DFT results

| formula | space group | theory | calculated band gap including spin-orbit coupling [eV] | mass density [g/cm^3] |
|---|---|---|---|---|
| Al1 Bi6 O36 Y17 | P1 | r²SCANh | 3.32 | 6.12 |